| Formula | Space group | System | Method | Remark | Result |
|---|---|---|---|---|---|
| AlAs (F-43m) with O on 1.56% of the As sites (3.4×10²⁰ cm⁻³) | - | periodic array of neutral dopants, at the undoped r2SCAN lattice, site symmetry 3m, no spin-orbit coupling | r2SCAN meta-GGA | not checked against measurements | electron–dopant coupling strength (RMS matrix element × cell volume, Δk = 1.11 Å⁻¹, 0.00 eV from the CB edge) 95 eV Å³ |
| breakdown of CH2CCC already adsorbed on Co/Si-terminated CoSi2(110) into CH2C* and C2* | - | - | rev-vdW-DF2 | this method missed its lab check; the barrier may be too low, as DFT didn't follow the whole path | energy barrier for the surface reaction from the adsorbed initial state 1.68 eV |
| bare cubic TaN(100), distorted | - | etch step *NH2 + *NH → *N + NH3(g) (NH3 forming from NH2 and a neighbouring NH; once the site has reacted with 3 HCl), 1.54 nm² cell | r²SCAN+rVV10 | other bonds change too; the ideal slab's distortion is peculiar to this cell; the initial surface may have a lower form; the reference surface relaxed to a lower form | zero-point correction to the reaction energy to the separated products -0.11 eV |
| β-ZrF4(100) with one added ZrF4 unit | - | reaction ZrI3* + F* → ZrFI3(g) at the added Zr atom (originally bonded to 6 F), 1.54 nm² cell | HSE06-D3(BJ)//r²SCAN+rVV10 | not checked against measurements | energy to desorb the etch product 1.70 eV |
| orthorhombic zirconium silicide ZrSi2 | Cmcm, #63 | freestanding 0.84 nm (110) film, 14-layer slab, Si-terminated on both sides, outermost Si–Si interlayer spacing 0.37 Å before relaxation, transport along [001] at 300 K | PBEsol on rescaled r²SCAN geometries | not checked against measurements | ballistic conductance divided by width (Gb/W) 4.14 G₀/nm; ballistic conductance per unit cross-sectional area 0.387 ×10¹⁵ S/m²; ballistic conductance per unit area normalised by its bulk value 1.02; ratio of electrical conductivity to that of the bulk for a common constant relaxation time 0.578 |
| 4H-SiC | - | O(C)-Ti(Si) pair, 4H polytype, charge +1, spin 1/2, on the hexagonal site of C and the quasi-cubic site of Si, about Cs symmetry, nucleus: Si with 3 C at 1.83 to 1.86 Å and 1 O at 1.92 Å, 3.04 Å from the atom with the most spin | DD-PBE0 on HSE06 geometries | the isotropic part lacks core polarization | ²⁹Si Fermi contact term -9.28 MHz; ²⁹Si anisotropic HFCC A_aniso (A∥ = A_iso + 2A_aniso) 0.20 MHz |
| alpha-Al2O3 | R-3c, #167 | La(Al)-V(O) pair, charge -1, spin 1/2, about C1 symmetry, nucleus: Al with 5 O at 1.87 to 2.06 Å, 2.96 Å from the atom with the most spin | r²SCAN on HSE06 geometries | - | e²qQ/h of ²⁷Al -9.30 MHz; ∫(ρ↑ − ρ↓) dV over the atom's Voronoi cell 0.003 electrons |
| bixbyite In2O3 | Ia-3, #206 | C(O)-Mo(In) pair, charge +1, on the In site with 6 O at 2.13 to 2.23 Å, atom: C with 1 Mo at 1.78 Å and 3 In at 2.30 to 2.42 Å, part of the defect | r2SCAN meta-GGA | - | QTAIM atomic charge of C in the ground state -1.16 e |
| amorphous In-Ga oxide (In:Ga = 1:2) | - | O atom (bonded to 2 In and 2 Ga; 3.68 Å from the defect) at interstitial H (charge -1; as a hydroxyl; nearest metals Ga at 2.4 Å, Ga at 2.5 Å, Ga at 2.7 Å, Ga at 2.8 Å and In at 3.2 Å) | HSE06 on r²SCAN geometries | such values missed their lab check; a learned potential made the glass; it may ionize in a larger cell; metals trap two of the electrons, and in HSE06 such forms are almost never as stable as charge +1; the sign means little, as η is near 1 | ¹⁷O C_Q 3.74 MHz |
| Si–N bond cleavage by HF together with H3O⁺ in the silicon nitride cluster model Si(NH2)3-NHSi(OH)3 in aqueous solution | - | explicit solvation by 3 extra waters, 1 molar etchant in preassociated form, associative channel | r²SCAN-D4/SMD//B3LYP-D4 | this method missed its lab check | G(reactant complex) − G(separated reactants) at 25 °C -49.6 kJ mol⁻¹; ΔG‡(TS2) with respect to the separated reactants for Si–O bond formation at 25 °C -79.3 kJ mol⁻¹ |
| wurtzite ZnO co-doped with Li (8.33% of cation sites) and Al (8.33% of cation sites) | - | zero stress, one Zn40Li4Al4O48 special quasirandom structure (SQS) | HSE06 on r²SCAN+rVV10 geometries | this method missed its lab check | calculated bandgap (counting any defect levels) 2.57 eV |
| interstitial H in amorphous In-W-Zn oxide (In:W:Zn = 3:1:2) | - | 155-atom sample no. 5, Fermi level at the conduction band minimum, against ½H2 | HSE06 (relaxed in HSE06) | a learned potential made the glass; not checked against measurements; includes a lasting rearrangement of the glass | minimum formation energy across sites in the -1 charge state (O–H configuration with two electrons trapped nearby) -1.49 eV |
| near-interface V_Ga for Si3N4 on polar-face Al0.25Ga0.75N | - | Al0.25Ga0.75N side of interface 1 with Si3N4 (Al0.25Ga0.75N(0001), metal polarity), distance 3.2 Å | TASK | one site in one model; the same calculation in HSE06 missed its lab check | thermodynamic charge-state transition energy (0/-1) from the valence band top of Al0.25Ga0.75N 1.09 eV; thermodynamic charge-state transition energy (-1/-2) from the valence band top of Al0.25Ga0.75N 1.41 eV; thermodynamic charge-state transition energy (-2/-3) from the valence band top of Al0.25Ga0.75N 1.89 eV |
| TiB2 | P6/mmm | N trapped at a vacancy of Ti, N next to 2 B | r²SCAN+rVV10 on rescaled r²SCAN geometries | not checked against measurements | binding energy of interstitial nitrogen to the vacancy excluding ZPE (positive for attraction) 1.92 eV; Eb(N–vacancy) for interstitial N (positive = bound, incl. r²SCAN ZPE) 1.95 eV |
| V_O–H complex near the a-HfO2/a-SiO2 interface | - | in the amorphous SiO2, 0.8 Å away from interface 1 | HSE06 hybrid DFT | one site in one model; includes a wider rearrangement of the stack; not checked against measurements | energy released on binding a free H atom, with the defect in charge state -1 both before and after 4.32 eV |
| Ga solute atom at the [0001]-tilt Σ7 (21-30) symmetric GB in hexagonal close-packed Ru | - | Γ = 1/0.61 atoms/nm² | r2SCAN meta-GGA | this method missed its lab check | ΔE_seg for the most stable segregation site, bulk Ru substitutional reference (negative = attractive) -0.88 eV |
| V_O + NH complex near the a-Al2O3/a-In3GaZn2O8 interface | - | in the amorphous In3GaZn2O8, 0.4 Å away from interface 1 | HSE06 hybrid DFT | one site in one model; a metastable level; the glass itself may hold the carrier; the passivant doesn't stay bonded at the defect; includes a wider rearrangement of the stack; an unsure charge correction; its depth differs with its charge; this method missed its lab check | +6/+5 trap level above the valence band edge of amorphous In3GaZn2O8 1.71 eV; +5/+4 trap level above the valence band edge of amorphous In3GaZn2O8 1.28 eV |
| a-Ga-Zn-O (cation ratio Ga:Zn = 1:1) | - | Ga atom (bonded to 4 O; 2.63 Å from the defect) at interstitial H (charge -1; as a hydroxyl; nearest metals Zn at 2.3 Å, Zn at 2.4 Å, Ga at 2.6 Å, Zn at 2.9 Å and Ga at 2.9 Å) | HSE06 on r²SCAN geometries | such values missed their lab check; a learned potential made the glass; metals trap two of the electrons; includes a lasting rearrangement of the glass; the sign means little, as η is near 1 | ⁷¹Ga quadrupole coupling constant (C_Q) -12.8 MHz |
| monolayer of NbOI2-type TaOFCl (Cl and F on alternate bridges, with the metals paired across Cl) | - | optimized after seeding polar displacements | PBEsol with spin-orbit coupling | not checked against measurements; it has no polar well | valence band maximum relative to the vacuum above (at X) -5.260 eV; conduction band minimum at Y relative to the top vacuum level -4.624 eV |
| fcc Au | - | In(Au)-V(Au) pair, at the energy minimum of the migration path | RPBE | a rival form or path lies close; the same calculation in PBEsol missed its lab check | P_min, lowest principal value of the elastic dipole tensor Pij (P > 0 for expansion) -2.8 eV; P2, elastic dipole tensor eigenvalue with P1 ≤ P2 ≤ P3 (positive for expansion) -2.6 eV; maximum eigenvalue of the elastic dipole tensor Pij (positive = expansive) -2.3 eV |
| W on Ga's site near the interface of amorphous SiO2 on β-Ga2O3(-201) | - | β-Ga2O3, d = 2.6 Å from interface 1 | TASK | one site in one model; shallow levels aren't counted | lowest-formation-energy charge state, EF at VBM of β-Ga2O3 3 e; most stable charge state q with Fermi level at the conduction-band minimum of β-Ga2O3 0.00 e |
| a single Pb adatom on Ir(111) | - | - | transition-state theory on r²SCAN+rVV10 | this method missed its lab check on barriers; only a scale, as the barrier is under 3 kT | single-path hopping rate in the most favorable direction at 100 °C 4.7e+10 s⁻¹; single-path hopping rate in the most favorable direction at 250 °C 1.1e+11 s⁻¹; single-path hopping rate in the most favorable direction at 400 °C 1.7e+11 s⁻¹ |
| C | Fd-3m | Nb on C's site, charge -1, spin 1, about Td symmetry, nucleus: C with 4 C at 1.49 to 1.56 Å, 2.59 Å from the atom with the most spin, mean of 12 alike | HSE06 hybrid DFT | - | ¹³C isotropic hyperfine parameter a_iso 27.5 MHz; b(¹³C) (where A∥ = a + 2b) 1.20 MHz; ∫(ρ↑ − ρ↓) dV over the atom's Voronoi cell 0.026 electrons; s-projected spin magnetization within the atom's PAW sphere 0.007 electrons; local p-channel spin population (PAW-sphere projection) 0.009 electrons |
| HCHO* → CH2* + O* over Mo(110) carrying 1.1 PhMe/nm² | - | periodic surface cell of 1.75 square nanometres | rev-vdW-DF2 | this method missed its lab check on clean surfaces' barriers; any barrier to entering the layer is left out | apparent activation energy relative to the gas-phase reactant -2.00 eV |